We ran DFT (LDA) on Sr8ZnAg (space group Cmmm) (remark: doubtful: it includes the strain energy of another functional's geometry) and found that its energy of mixing from Sr4Zn and Sr4Ag in the I4/mmm structure is 4.835 meV/atom.